Calculated properties

A neutral Co vacancy (8-fold site) in Co5Si3 [P63/mcm] (32-atom cell, Co-rich) was studied in SevenNet-l3i5 (machine-learned potential), where its defect formation enthalpy ΔHf equals 0.75 eV.

Ge₄Se₅O₃ [P1] was studied in HSE06, where its theoretical density equals 4.242 g/cc, its average nearest-neighbor distance ⟨dNN⟩ equals 2.008 angstrom, its a-axis lattice constant equals 5.960 angstrom, its unit cell dimension b equals 6.119 angstrom, its c-axis lattice parameter equals 7.914 angstrom and its mean nearest-neighbour (NN) distance of oxygen for a coordination number of 2 equals 1.767 angstrom.

Pt substituting for Au in YAuAl [Pnma] (1 in 8) was studied in HSE06, where its substitution energy equals -1.19 eV.

Within PBEsol, a (110) surface slab of Ru₂Co₂NiSi₁₀ (film thickness ~9 Å, plane indexed on the ordered lattice, V replacing the outermost Co atoms) is found to have a total magnetic moment per atom of 0.08 μB per atom.

Hf₂Pt₂GaBi (110) [I4̄2d] (4.5 Å slab) was studied in HSE06, where its work function equals 4.11 eV.

Within PET-OMAD-S (machine-learned potential), Cd₄ZnHgS₆ [Cm] is found to have a volume of 23.8 A^3/atom.

Within r2SCAN, a nitrogen-for-oxygen substitution in KCdCO₃F [P6̄c2] (1 of 18 replaced) is found to have a substitution energy of 4.41 eV.

Within PBEsol, LaCuGe2 [Cmcm] is found to have an electronic density of states near the Fermi level (within about 0.2 eV) of 0.273 states/eV per atom.

A tin-for-indium substitution (site 1 of 2) in Au₂In₂BiSb [P4̄m2] (with 25% tin) was studied in r2SCAN, where its electronic density of states near the Fermi level (within about 0.4 eV) equals 0.402 states/eV per atom.

A neutral copper vacancy defect in RuCo₂Cu [I4̄m2] (supercell of 36 atoms) was studied in r2SCAN, where its mean outward relaxation of the nearest neighbours around the defect equals -0.033 angstrom and its maximum host-atom displacement equals 0.069 angstrom.

Within HSE06, a neutral germanium vacancy defect (site 3 of 10) in Ge₁₀Si₃C₃ [P3m1] (48-atom supercell, referenced to the pure elements) (remark: doubtful: it includes the strain energy of another functional's geometry) is found to have a defect formation enthalpy ΔHf of 0.68 eV.

Within r2SCAN, Sr2Hg4In2BiSb [Cm] is found to have a mean nearest-neighbour (NN) distance of bismuth for a coordination number of 7 of 3.225 angstrom and a mean nearest-neighbour (NN) distance of antimony for a coordination number of 7 of 3.164 angstrom.

A neutral copper vacancy defect (next to 12 Cu) in Cu₇Zn [Fm3̄m] (Cu-rich case, periodic cell with 32 atoms) was studied in r2SCAN, where its defect formation enthalpy ΔHf equals 1.13 eV.

Pt₄AuCu (110) [P4/mmm] (5.9 Å slab) was studied in AM05, where its theoretical bandgap equals 0.00 eV.

SrAuBi (112̄0) [P6₃mc] (9.6 Å slab) was studied in PBEsol, where its work function equals 3.48 eV.

LuCuZnAs₂ (112̄0) [P3m1] (6.0 Å slab) was studied in PBEsol, where its ionization potential equals 4.29 eV.

Within PET-OMat-S (machine-learned potential), Co₄GaSe₈ [F4̄3m] is found to have a volume of 20.2 A^3/atom.

Within HSE06, CaMnGe₂O₇ [C2] is found to have a theoretical largest eigenvalue gap in the neighborhood of the Fermi level of 2.813 eV, a theoretical energy gap between occupied and unoccupied states of 2.813 eV and a largest single-site spin moment (m_max) of 2.733 Bohr magnetons.

Within PBEsol, Sn substituting for Al (site 2 of 2) in Ga2Al2BAs5 [R3m] (1 in 8) (remark: doubtful) is found to have a substitution energy of 1.58 eV.

Within r2SCAN, a platinum-for-silicon substitution in FeB-type titanium monosilicide [Pnma] (1 of 16 replaced) is found to have an a-axis lattice constant of 6.553 angstrom, a unit cell dimension b of 3.649 angstrom, a c-axis lattice parameter of 5.006 angstrom, an average nearest-neighbor distance at the 9-coordinate dopant site of 2.612 angstrom and a volume change per atom of 1.508 %.

Within r2SCAN, AgSn₄ (101) [P4/nbm] (8.8 Å slab) (remark: doubtful) is found to have an electronic density of states near the Fermi level (within about 0.2 eV) of 0.339 states/eV per atom.

A neutral manganese antisite on the yttrium site in YMnCo₄ [F4̄3m] (24-atom supercell, referenced to the pure elements) was studied in HSE06 (remark: doubtful: it includes the strain energy of another functional's geometry), where its defect formation enthalpy ΔHf equals -0.35 eV.

A manganese-for-nickel substitution in Mg₂Ni₃As [R3̄m] (1 of 12 replaced) was studied in HSE06 (remark: doubtful: it includes the strain energy of another functional's geometry), where its substitution energy equals 0.71 eV.

A manganese-for-titanium substitution (site 2 of 2) in Ti₈GaC₄ [C2/m] (1 of 16 replaced) was studied in r2SCAN, where its electronic density of states near the Fermi level (within about 0.4 eV) equals 0.577 states/eV per atom.